First-principles data

GW (G0W0@r²SCAN) run on monoclinic In6Te5S (space group #8) finished: calculated energy gap = 1.20 eV
M06-2X run on orthorhombic aluminum chloride oxide (space group #59) finished: calculated energy gap = 10.14 eV
EAM (force field) run on tetragonal Cu2Pt5Pd (space group #139) finished: mean atomic volume = 13.9 Å³/atom
PBEsol run on orthorhombic Ga2BaSe2Te2 (space group #66) finished: calculated lowest direct band-gap energy E_dir = 1.046 eV
PBEsol run on rhombohedral GaIn3O6 (space group #146) finished: calculated energy gap = 1.34 eV
r²SCAN+SOC run on rhombohedral PbZnF6 (space group #148) finished: calculated lowest direct band-gap energy E_dir = 2.579 eV
r2SCAN run on tetragonal AuRh4 (space group #87) finished: mean density of states in a window of roughly ±0.4 eV centred on EF = 1.426 states/eV per atom, highest zone-center phonon frequency of the computed cell = 222.6 cm-1
PET-OMAD-S+D3(BJ) (machine-learned potential) run on orthorhombic AgYSrTe3 (space group #63) finished: incompressibility = 45 GPa
LDA run on rhombohedral GaYH6 (space group #166) finished: mean density of states in a window of roughly ±0.2 eV centred on EF = 0.106 states/eV per atom
r2SCAN run on Fr2NaGaCl3F3 (space group Fmm2) finished: average electron effective mass = 0.47 m₀
LDA run on Nb2CuCS2 (space group P3m1) finished: mean density of states in a window of roughly ±0.2 eV centred on EF = 0.277 states/eV per atom
LDA run on trigonal Rb3ClBr2 (space group #164), P = 0.5 GPa (remark: without LO-TO splitting) finished: highest phonon wavenumber at q = 0 (without LO–TO splitting) = 151 cm-1
optB88-vdW run on tetragonal Ga4Ta2Zr (space group #139) finished: mean density of states in a window of roughly ±0.2 eV centred on EF = 0.269 states/eV per atom
PBEsol run on RbSrBi (space group P4/nmm) finished: G_Hill = 7.00 GPa, isotropic Young's modulus in the Voigt–Reuss–Hill (VRH) scheme = 18.14 GPa, second-order elastic constant C11 = 28.17 GPa, second-order elastic constant C12 = 3.49 GPa, second-order elastic constant C13 = 11.34 GPa
PBEsol run on tetragonal Al2AuAg (space group #99) finished: mean atomic volume = 16.3 Å³/atom
rVV10 run on monoclinic Tilden's reagent (space group #14), P = 2 GPa finished: mean atomic volume = 16.8 Å³/atom
r²SCAN+SOC run on TiMoAl4 (space group Amm2) finished: E_f = -0.34 eV/atom
r2SCAN run on triclinic Al2Ga2Sr2Te5S3 (space group #1) finished: highest zone-center phonon frequency of the computed cell = 434.2 cm-1, energy of mixing ΔE_mix (reference states: SrGaAlTe4 and SrGaAlS4, both in space group P4/nbm) = 40.35 meV atom⁻¹
LDA run on rhombohedral Cd4MgS2Se3 (space group #160), uniaxial [0001] strain of -1.5% finished: calculated lowest direct band-gap energy E_dir = 0.678 eV
r²SCAN+rVV10 run on HfTi5Fe4Ni2 (space group I4/mmm) finished: mean density of states in a window of roughly ±0.4 eV centred on EF = 0.836 states/eV per atom, energy of mixing ΔE_mix (reference states: Hf3Fe2Ni and Ti3Fe2Ni, both in space group P4/mmm) = 22.73 meV atom⁻¹
rVV10 run on monoclinic CdPbBr2I2 (space group #12), [010], [001] shear strain component = +2.25% (remark: without LO-TO splitting) finished: highest phonon wavenumber at q = 0 (without LO–TO splitting) = 129 cm-1
PBEsol run on monoclinic SnAuAg4 (space group #5), uniaxial [001] strain of -3.6% (remark: without LO-TO splitting) finished: highest phonon wavenumber at q = 0 (without LO–TO splitting) = 175 cm-1
MACE-MPA-0 (machine-learned potential) run on tetragonal Al4InSb5 (space group #82) finished: incompressibility = 49 GPa
LDA run on trigonal InSbSSe2 (space group #156) finished: second-order elastic constant C13 = 21.04 GPa, second-order elastic constant C33 = 49.23 GPa, second-order elastic constant C44 = 10.09 GPa, Poisson's ratio from the Hill-averaged bulk and shear moduli = 0.311
HSE06 run on HgZn3STe3 (space group P3m1), +0.8% biaxial strain in the (10-10) plane finished: mean atomic volume = 28.4 Å³/atom
r2SCAN run on tetragonal Nb2TaZrGe2 (space group #99) finished: unit-cell parameter a = 3.792 Å, cell parameter along the c axis = 7.424 Å, density = 9.383 g/cm3, mean nearest-neighbour (NN) spacing = 2.708 Å, avg. distance from Zr to its 5 NNs = 2.761 Å
PBEsol run on trigonal Zn3HgCd2Se6 (space group #156) finished: incompressibility = 56 GPa
PET-MAD-S 1.6 (machine-learned potential) run on orthorhombic Mg2CaS3 (space group #71) finished: E_f = -1.94 eV/atom
r2SCAN run on orthorhombic Hg2BeS3 (space group #44) finished: density = 6.550 g/cm3, mean nearest-neighbour (NN) spacing = 2.260 Å, unit-cell parameter a = 3.842 Å, unit-cell edge length b = 11.73 Å, cell parameter along the c axis = 5.700 Å, ⟨d⟩ from the Be site to its 4 NNs = 2.153 Å
r2SCAN run on orthorhombic ZnCo2ZrHf (space group #44), uniaxial [010] strain of +1.5% (remark: without LO-TO splitting) finished: highest phonon wavenumber at q = 0 (without LO–TO splitting) = 252 cm-1
GFN1-xTB (tight binding) run on Pb2SeTe (space group P4/nmm), +2.4% biaxial strain in the (001) plane (remark: without LO-TO splitting) finished: highest phonon wavenumber at q = 0 (without LO–TO splitting) = 171 cm-1
r2SCAN run on tetragonal AlCuMg2Se4 (space group #121) finished: density = 3.953 g/cm3, mean nearest-neighbour (NN) spacing = 2.450 Å, unit-cell parameter a = 5.767 Å, cell parameter along the c axis = 11.50 Å, ⟨d⟩ from the Al site to its 4 NNs = 2.405 Å